DFT results

1. β-Si3N4(0001) with 6.0 OH/nm² and 6.0 NH/nm², reaction O-H* + RuO4 → O-RuO3(OH)*, in-plane cell area 1.50 nm²: r2SCAN+rVV10 (remark: the slab has a lower form) qB(reacting H, TS) from Bader charge analysis 0.64 e, qB(reacting Ru, TS) from Bader charge analysis 2.40 e